Compound	Symmetry	Method	Formation energy [eV/atom]	measured
BaZn2Si2	I4/mmm, #139	DFT-PBEsol	-0.36	-
Na3Al3(BO3)4	F-43c, #219	DFT-r2SCAN	-2.76	-
Hg2SiO4	Fddd, #70	r²SCAN+rVV10	-1.55	-
Lu2IrH2	I4/mmm, #139	r²SCAN+rVV10	-0.87	-
LiMgPb	P-62m, #189	DFT-r2SCAN	-0.27	-
rock salt tin monoarsenide	-	DFT-r2SCAN	-0.05	-
titanium disulphide	P-3m1, #164	DFT-r2SCAN	-1.50	formation enthalpy = -407.1 kJ/mol (hexagonal, 298 K)
thallous tetrafluoroborate	I4_1/amd, #141	DFT-r2SCAN	-2.79	-
Na2PtTe2	Immm, #71	r²SCAN+rVV10	-0.81	-
InZrS2	R-3m, #166	DFT-PBE	-1.14	-
MgZn	Fd-3m, #227	DFT-r2SCAN	0.04	MgZn (phase not stated): formation enthalpy = -4 kcal/mol (298 K)
CuCl3	P-1, #2	r²SCAN+rVV10	-0.54	-